DFT-r2SCAN predicts that the (10-12) surface of YInN2 in P3m1 (remark: may be polar) has a surface formation energy of 1.8 J m⁻².

DFT-r2SCAN gives the Ga8Sn2O15 (10-1) surface in C2/c, monoclinic (remark: perhaps lowered by a distortion) a surface formation energy of 0.4 J m⁻².

r²SCAN+rVV10 predicts that the Pt4Ge3Sb2Te3 (001) surface in P1, triclinic has a surface formation energy of 1.1 J m⁻².

DFT-r2SCAN gives the (111) surface of Ba2MoO5 in I4cm a surface formation energy of 0.6 J m⁻².

DFT-r2SCAN predicts that the chalcopyrite-type LiPN2 (101) surface (remark: may be polar) has a surface formation energy of 2.4 J m⁻².

DFT-r2SCAN predicts that the (100) surface of TiV2O7 in Pa-3 has a surface formation energy of 0.4 J m⁻².

r²SCAN+U predicts that the ScCr(BO3)2 (2-1-16) surface in R-3, rhombohedral has a surface formation energy of 1.4 J m⁻².

r²SCAN+rVV10 gives the (010) face of (C2H6)(CH4)(HCl)2(PCl2F) in P1, triclinic a surface formation energy of 0.1 J m⁻².

DFT-r2SCAN predicts that the Hf2BN (010) surface in Cmcm, orthorhombic has a surface formation energy of 1.7 J m⁻².

r²SCAN+rVV10 predicts that the CsTl3Sn4S6 (010) surface in P-1, triclinic has a surface formation energy of 0.3 J m⁻².

DFT-r2SCAN predicts that the Cu8GeTeS5 (010) surface in Pmn2_1, orthorhombic has a surface formation energy of 0.2 J m⁻².

DFT-r2SCAN gives the Ta3N (11-23) surface in R-3c, rhombohedral a surface formation energy of 2.5 J m⁻².

r²SCAN+rVV10 gives the MgAl2Te4 (0001) surface in R-3m, rhombohedral a surface formation energy of 0.1 J m⁻².

DFT-r2SCAN gives the L12 AgAu3 (111) surface in Pm-3m, cubic a surface formation energy of 0.9 J m⁻².

DFT-r2SCAN predicts that the MnCu3 (110) surface in P4/mmm, tetragonal has a surface formation energy of 1.6 J m⁻².

r²SCAN+rVV10 gives the (001) surface of CsKIn2Sb8 in P2 (remark: may be polar) a surface formation energy of 0.4 J m⁻².